At the HSE06 level, rhombohedral Co4 Ir3 (R3m, No. 160) (+2% axial strain in the [1-100] direction) shows a calculated energy band gap of 0.00 eV.

According to r²SCAN0, orthorhombic Li2 Na1 S2 Se2 Ta1 (Fmm2, No. 42) has a calculated energy band gap of 4.13 eV.

According to evGW0@PBEsol, orthorhombic F3 P1 (Ama2, No. 40) (pressurized to 4 GPa) has a calculated energy band gap of 9.90 eV.

According to BEEF-vdW, orthorhombic Co3 Fe1 Mn1 Ni3 (Cccm, No. 66) has a calculated energy band gap of 0.00 eV.